Calculated properties

r²SCAN run on TiGeSi [No. 63] finished: magnetization M = 0.00 μB per atom
G0W0 with the Bethe-Salpeter equation (from r2SCAN) run on V2O5 [No. 62] (remark: estimated for the indirect exciton, with the direct one at 2.63 eV) finished: calculated optical band gap (G0W0-BSE) = 2.49 eV; vs observed: V2O5 (Pmmn): band gap = 2.23 eV
HSE06, as a correction to r2SCAN+rVV10 run on Nb2TiUO10 [No. 70], (0 0 1)-oriented surface finished: HSE06 ionization potential = 10.04 eV, EA (HSE06) = 6.04 eV
G0W0 from r2SCAN run on Na2HgTe2 [Ibam] finished: calculated Eg^G₀W₀ = 1.57 eV